tetragonal silver gallium sulfide(110), 6.1 Å thick by PBE0@PBE → theoretical band gap 3.74 eV; vs observed: bulk AgGaS2 (I-42d): band gap = 2.73 eV
InGaSeTe (R3m), sheet, 1 layer by HSE06@PBE → theoretical band gap 2.37 eV
Ge<sub>2</sub>N<sub>2</sub>O(010) (Cmc2<sub>1</sub>), 11.7 Å thick by GGA-PBE → theoretical band gap 1.73 eV
InAl<sub>3</sub>Ga<sub>2</sub>N<sub>6</sub> (Pm) by GGA-PBE → theoretical band gap 1.80 eV